monoclinic Li3CrH7 (Cm, No. 8)
functional: r²SCAN
Cr–H nearest-neighbor distance: 1.63 Å
Li–H nearest-neighbor distance: 1.83 Å

rhombohedral La3Ni2 (R-3c, No. 167)
functional: r²SCAN
shortest Ni–Ni distance: 2.46 Å
La–Ni nearest-neighbor distance: 2.86 Å

monoclinic Ni8RhIr2 (C2/m, No. 12)
functional: r²SCAN
shortest Ni–Ni distance: 2.47 Å
Ni–Ir nearest-neighbor distance: 2.50 Å
Ni–Rh nearest-neighbor distance: 2.53 Å

monoclinic ditantalum pentoxide (C2/m, No. 12)
functional: r²SCAN
Ta–O nearest-neighbor distance: 1.84 Å

tetragonal FeNi6Rh (P4/mmm, No. 123)
functional: r²SCAN
shortest Ni–Ni distance: 2.48 Å
Fe–Ni nearest-neighbor distance: 2.49 Å
Ni–Rh nearest-neighbor distance: 2.52 Å

monoclinic (H3O)2SO4·6H2O (Cc, No. 9)
functional: r2SCAN+rVV10
H–O nearest-neighbor distance: 0.98 Å
S–O nearest-neighbor distance: 1.48 Å

NbPd9Zn2 (P4/mmm)
functional: r²SCAN
Pd–Zn nearest-neighbor distance: 2.69 Å
Nb–Pd nearest-neighbor distance: 2.74 Å
shortest Pd–Pd distance: 2.74 Å

monoclinic BaAg2Bi2O6 (C2/m, No. 12)
functional: r²SCAN
Ag–O nearest-neighbor distance: 2.05 Å
Bi–O nearest-neighbor distance: 2.18 Å
Ba–O nearest-neighbor distance: 2.66 Å

hexagonal lead monosulfide (P63/m, No. 176)
functional: r2SCAN+rVV10
Pb–S nearest-neighbor distance: 2.65 Å

tetragonal YHfCu2 (P4/mmm, No. 123)
functional: r²SCAN
Hf–Cu nearest-neighbor distance: 2.74 Å
Y–Cu nearest-neighbor distance: 3.08 Å

C15H21NO3 (P21)
functional: r2SCAN+rVV10
C–H nearest-neighbor distance: 1.08 Å
C–O nearest-neighbor distance: 1.37 Å
shortest C–C distance: 1.39 Å
C–N nearest-neighbor distance: 1.46 Å

monoclinic MgAg5 (C2/m, No. 12)
functional: r²SCAN
shortest Ag–Ag distance: 2.91 Å
Mg–Ag nearest-neighbor distance: 2.91 Å

C11H17Br2InN4OS (P-1)
functional: r2SCAN+rVV10
H–O nearest-neighbor distance: 0.98 Å
H–C nearest-neighbor distance: 1.08 Å
N–C nearest-neighbor distance: 1.30 Å
shortest N–N distance: 1.33 Å
C–S nearest-neighbor distance: 1.75 Å
H–Br nearest-neighbor distance: 2.21 Å

SrAu3Sn2 (C2/m)
functional: r²SCAN
Au–Sn nearest-neighbor distance: 2.71 Å
Sr–Au nearest-neighbor distance: 3.28 Å

orthorhombic Pu2F5 (Ibam, No. 72)
functional: r2SCAN+U
Pu–F nearest-neighbor distance: 2.45 Å

orthorhombic La2USe5 (Pnma, No. 62)
functional: r2SCAN+rVV10
U–Se nearest-neighbor distance: 2.81 Å
La–Se nearest-neighbor distance: 3.08 Å

orthorhombic C13H11ClCuN3 (Cmc21, No. 36)
functional: r2SCAN+rVV10
N–H nearest-neighbor distance: 1.01 Å
C–H nearest-neighbor distance: 1.09 Å
shortest C–C distance: 1.36 Å
C–N nearest-neighbor distance: 1.36 Å
Cu–N nearest-neighbor distance: 1.87 Å
Cu–Cl nearest-neighbor distance: 2.10 Å

rhombohedral Rb2Cd(CO3)2 (R-3m, No. 166)
functional: r²SCAN
C–O nearest-neighbor distance: 1.29 Å
Cd–O nearest-neighbor distance: 2.30 Å
Rb–O nearest-neighbor distance: 2.88 Å

monoclinic C8H16Br2S2Se (C2/c, No. 15)
functional: r2SCAN+rVV10
C–H nearest-neighbor distance: 1.09 Å
C–S nearest-neighbor distance: 1.83 Å
Se–S nearest-neighbor distance: 2.57 Å
Se–Br nearest-neighbor distance: 2.58 Å

ZnGa4Al7 (P-3m1)
functional: r²SCAN
Zn–Al nearest-neighbor distance: 2.75 Å
shortest Al–Al distance: 2.81 Å
Ga–Al nearest-neighbor distance: 2.83 Å

tetragonal Ru2AlP (P4/mmm, No. 123)
functional: r²SCAN
Ru–P nearest-neighbor distance: 2.50 Å
Ru–Al nearest-neighbor distance: 2.60 Å

NiZnGa2 (Cmcm)
functional: r²SCAN
Ni–Ga nearest-neighbor distance: 2.45 Å
Ni–Zn nearest-neighbor distance: 2.52 Å

NaBiSeS (R3m)
functional: r2SCAN+rVV10
Bi–S nearest-neighbor distance: 2.85 Å
Na–S nearest-neighbor distance: 2.90 Å
Bi–Se nearest-neighbor distance: 2.92 Å

cubic TaNbMo2 (Fm-3m, No. 225)
functional: r²SCAN
Nb–Mo nearest-neighbor distance: 2.79 Å
Ta–Mo nearest-neighbor distance: 2.79 Å